Simulation summary

PdPt3W2 (Pmm2, #25), neutral W vacancy (next to 4 Pd, 6 Pt and 2 W), 36-atom supercell
functional: r2SCAN meta-GGA
average outward relaxation of the first-neighbor shell around the defect: 0.007 Å
largest displacement of a host atom: 0.066 Å

InCu3Ag (P-1, #2), neutral Cu vacancy (site 3 of 4), 30-atom supercell
functional: DFT (PBEsol)
average outward relaxation of the first-neighbor shell around the defect: -0.020 Å
largest displacement of a host atom: 0.089 Å

AuGdBaSe3 (Cmcm, #63), neutral Se vacancy (next to 2 Au, 2 Ba and 2 Gd), 36-atom supercell
functional: DFT (PBEsol)
average outward relaxation of the first-neighbor shell around the defect: -0.249 Å
largest displacement of a host atom: 0.828 Å

Al2In2N3P (Pm, #6), neutral P vacancy (next to 1 Al and 3 In), 32-atom supercell
functional: r2SCAN meta-GGA
average outward relaxation of the first-neighbor shell around the defect: -0.315 Å
largest displacement of a host atom: 0.406 Å

BiSnCuCo (P3m1, #156), neutral Bi vacancy, 36-atom supercell
functional: r2SCAN meta-GGA
average outward relaxation of the first-neighbor shell around the defect: 0.051 Å
largest displacement of a host atom: 0.167 Å

Al3GaIn3As7 (Imm2, #44), neutral Al vacancy (site 2 of 3), 28-atom supercell
functional: DFT (PBEsol)
average outward relaxation of the first-neighbor shell around the defect: -0.221 Å
largest displacement of a host atom: 0.356 Å

NbHfN2 (Pbcm, #57), neutral N vacancy (next to 4 Hf and 2 Nb), 32-atom supercell
functional: r2SCAN meta-GGA
average outward relaxation of the first-neighbor shell around the defect: 0.015 Å
largest displacement of a host atom: 0.051 Å

SnCd2GeAs4 (I-4, #82), neutral Cd vacancy (site 1 of 2), 32-atom supercell
functional: r2SCAN meta-GGA
average outward relaxation of the first-neighbor shell around the defect: -0.296 Å
largest displacement of a host atom: 0.313 Å

Al5As2Sb3 (R3m, #160), neutral Al vacancy (site 5 of 5), 40-atom supercell
functional: r2SCAN meta-GGA
average outward relaxation of the first-neighbor shell around the defect: -0.172 Å
largest displacement of a host atom: 0.243 Å

PbCr2Tl2O8 (R-3m, #166), neutral Cr vacancy, 26-atom supercell
functional: r2SCAN meta-GGA
average outward relaxation of the first-neighbor shell around the defect: -0.561 Å
largest displacement of a host atom: 1.392 Å

Cu2NiIrSc4 (R-3m, #166), neutral Ir vacancy, 32-atom supercell
functional: r2SCAN meta-GGA
average outward relaxation of the first-neighbor shell around the defect: -0.017 Å
largest displacement of a host atom: 0.084 Å

AlLaCa2N (P4/mmm, #123), neutral La-on-Ca antisite defect, 30-atom supercell
functional: r2SCAN meta-GGA
average outward relaxation of the first-neighbor shell around the defect: -0.012 Å
largest displacement of a host atom: 0.083 Å

AlB6N7 (C2, #5), neutral N vacancy (site 3 of 4), 56-atom supercell
functional: HSE06 hybrid DFT
average outward relaxation of the first-neighbor shell around the defect: 0.053 Å
largest displacement of a host atom: 0.131 Å

ZrHfCSb (P63mc, #186), neutral Sb-on-Hf antisite defect, 32-atom supercell
functional: r2SCAN meta-GGA
average outward relaxation of the first-neighbor shell around the defect: 0.134 Å
largest displacement of a host atom: 0.135 Å

Sn2Ge2Si3 (P1, #1), neutral Si vacancy (site 6 of 6), 28-atom supercell
functional: DFT (PBEsol)
average outward relaxation of the first-neighbor shell around the defect: -0.443 Å
largest displacement of a host atom: 0.616 Å

Sn2GeSiO8 (Imm2, #44), neutral O vacancy (site 1 of 4), 36-atom supercell
functional: HSE06 hybrid DFT
average outward relaxation of the first-neighbor shell around the defect: -0.026 Å
largest displacement of a host atom: 0.254 Å